First-principles data

With CHGNet 0.3.0+D3(BJ) (machine-learned potential), we obtain for GaAl2P2As (#44) (+1.5% shear strain between [001] and [100]) a lowest optical-branch frequency at the BZ center (negative for an imaginary mode) of 34.66 cm^-1.
Experiment gives Ga2O3 (R-3c) a band gap of 5.1 eV (α, corundum). Calculations on α-gallium oxide (#167) with r2SCAN yield a calculated E_g of 3.4 eV.
Calculations on MoSTe (F-43m) with r2SCAN yield a density of states within about 0.4 eV of the Fermi energy of 0.665 states/eV per atom.
Calculations on TiSTe (#186) with MACE-MPA-0 (machine-learned potential) (remark: doubtful: it includes the strain energy of another functional's geometry) yield a formation energy of -0.9 eV/atom.
Calculations on a sheet of InSbSeTe2 (+6% biaxial strain in its plane) with HSE06@PBE yield a calculated minimum vertical band gap of 1.328 eV.
With PET-OMat-S (machine-learned potential), we obtain for AuGa2 (#225) a compression modulus of 82 GPa.
With PBE, we obtain for InGaAlN3 (#156) (at 3 GPa) a calculated E_g of 0.9 eV.
Calculations on Pb6O (#163) with PW91 yield a density of states within about 0.4 eV of the Fermi energy of 0.454 states/eV per atom.
With MACE-MPA-0 (machine-learned potential), we obtain for Fe2CoMnB2 (#42) a Hill-averaged shear modulus G_H of 147.0 GPa, an aggregate Young's modulus Y (VRH) of 344.2 GPa, a ν_VRH of 0.171, a polycrystalline longitudinal sound velocity of 6.897 km/s, a polycrystalline transverse sound velocity of 4.346 km/s and a Debye temperature from elastic wave velocities of 690.1 K.
With r2SCAN, we obtain for a sheet of GeS (-0.5% biaxial strain in its plane) an E_vac − E_VBM of 5.2 eV.
Calculations on In3NPAs (#156) with RPBE yield a density of states within about 0.2 eV of the Fermi energy of 0.118 states/eV per atom.
With PET-MAD-S 1.6 (machine-learned potential), we obtain for a sheet of HfSSe (+0.75% biaxial strain in its plane) (remark: without LO-TO splitting) an ω_max(Γ) of 299 cm^-1.